DFT results

With r2SCAN+rVV10, we obtain for the reaction Zr-O + H2 → Zr-H + H-O of one molecule with one Zr-O bond in amorphous ZrO2 network (unreacted molecule beside one Zr–O bond (2.01 Å, chosen for a low saddle-point energy), Zr under attack 7-fold coordinated by O, leaving O 2-fold by Zr at 150° to the bond) (remark: a learned potential made the glass) a Zr···O separation of the attacked centre and the leaving atom of 2.01 Å, a distance between the attacked Zr and the attacking H of the molecule of 3.82 Å, a H(attacking)–H(transferred) distance of 0.74 Å and an O(leaving)–H(transferred) distance of 2.09 Å.